Cu2Ba2P2Te2O13 (space group C2/c, no. 15) by r²SCAN -> electron effective mass 2.90 m0
KLiTlBi (space group R3m) by r2SCAN+rVV10 -> electron effective mass 0.27 m0